Simulation summary

When Ta4N3 (space group I4/mmm, no. 139) ([001] axis strained by +2.4%, remaining dimensions unchanged) is calculated with DFT-PBEsol, the lowest q = 0 optical phonon frequency ν_opt (minus sign if imaginary) is -42.37 1/cm.
We ran TM on InB3Sb2As2 (space group Amm2, no. 38) ((001)-plane biaxial strain: -1.5%) (remark: doubtful: it relaxed to a cell whose proportions differ from the given one's by over 8%) and found that its calculated VBM–CBM gap is 0.00 eV.
We ran vdW-DF3-opt1 on MgPd2Sc3 (space group P4/mmm, no. 123) and found that its volume is 19.0 A^3/atom.
We ran hybrid DFT (HSE06) on Cu3Au-type Pt3Mn ((111)-plane biaxial strain: +1%) and found that its net magnetization is 1.28 μ_B/atom. In experiments on unstrained Pt3Mn (Cu3Au type, Pm-3m), the saturation moment per atom is 1.01 μB (0 K, ordered state).
We ran SCAN+rVV10 on RbCdBiI6 (space group P312) and found that its volume is 45.5 A^3/atom.
We ran rVV10 on As2S2Se (space group R-3m) and found that its lowest q = 0 optical phonon frequency ν_opt (minus sign if imaginary) is -81.37 1/cm.
When Al5N2P2As (space group R3m, no. 160) (under uniaxial strain of -1% in the [1-100] direction) is calculated with HLE17, the electronic DOS in a window of about ±0.2 eV centered on the Fermi energy is 0.024 states/eV per atom.
We ran PET-MAD-S 1.6+D3(BJ) (machine-learned potential) on HgNaFrS2 (space group I-4m2, no. 119) and found that its bulk modulus B is 27 GPa.
We ran DFT (LDA) on SrCaMgPSb (space group Cmc21) and found that its volume is 26.9 A^3/atom.
When Cu2AgAl (space group P2/m, no. 10) (constrained to the NiAgCu2 lattice) is calculated with revTPSS, the electronic DOS in a window of about ±0.2 eV centered on the Fermi energy is 0.284 states/eV per atom and the average band velocity magnitude at EF is 9.057 10⁵ m/s.
When HgMg2O3 (space group R-3m, no. 166) is calculated with DFT-PBEsol, the bulk modulus B is 122 GPa.
We ran DFT (r2SCAN) on B4PAs2Sb (space group R3m) (remark: without LO-TO splitting) and found that its highest phonon wavenumber at q = 0 (without LO–TO splitting) is 781 1/cm.